Calculated properties

Formula  Space group  Case  Method  WF [eV]
YCuP (yttrium copper phosphide)  P-6m2  (11-20) surface plane, film thickness 11.7 Å  HISS  3.87
intermetallic VAu3(100) surface  P4/nmm  film thickness 4.7 Å  r2SCAN+SOC  4.63
intermetallic Hf2Sn  -  (001) film, approx. thickness 14 Å, Nb instead of the outermost Hf  GGA-PBEsol  3.75
intermetallic MoCo2Al(110) surface  P4/mmm  film thickness 9.5 Å  GGA-PBEsol  4.68
Sr2NiCu3Si2 (strontium nickel copper silicide)  P3m1  (11-20) surface plane, film thickness 4.1 Å  HSE06  3.17
CoPd2  C2/m  (001) surface, 5.9 Å film  HSE03  4.48
MgZrPtAg  F-43m  (110) surface, 4.6 Å film  r²SCAN  4.09
Ti3Se4 (titanium selenide)  C2/m  (110) surface plane, film thickness 10.0 Å  HSE06  4.48
Ag5Te2Se(010) surface  C2/c  film thickness 13.4 Å  r²SCAN  5.33
palladium phosphide sulfide(001) surface  P2_13  film thickness 5.8 Å  LDA  5.37
intermetallic IrCo2Ga(110) surface  F-43m  film thickness 4.1 Å  HSE12s  4.54
RhAl6Ge2  P-62m  (10-10) surface, 11.6 Å film  LDA  4.03
InSiTe3  -  Ga substituting for Si in a sheet, 1 in 6  SCAN+rVV10  5.53
intermetallic Ti3Ga(111) surface  Pm-3m  film thickness 9.2 Å  GGA-PBEsol  4.37
Ti3Ru3Ni2Al2  Amm2  (010) surface, 4.1 Å film  HSE06  4.31
Ta2RuN3 (tantalum ruthenium nitride)  P-62m  (10-10) surface plane, film thickness 4.4 Å  WC  4.45